According to LAK, cubic GaMo<sub>4</sub>S<sub>8</sub> has a heat of formation of -0.94 eV/atom.